Computed values

diamond-cubic Ge in Fd3̄m, cubic, O at an interstitial site (Oᵢ) by DFT (r2SCAN) → dNN(O–Ge) at q = 0 1.80 Å